Q: What does r2SCAN give for Ba<sub>4</sub>PaRu<sub>3</sub>O<sub>12</sub> (Cm, no. 8)?
A: The electron density-of-states effective mass is 8.5 m_0, the effective density of states in the conduction band at 300 K is 6.3e+20 cm⁻³, the spacing of the two lowest conduction bands in the spin channel of the CBM is 0.05 eV, the hole effective mass m<sub>h</sub>* is 5.2 m_0, the m<sub>h</sub>* (DOS) is 6.1 m_0 and the effective density of states for holes at T = 300 K is 3.8e+20 cm⁻³.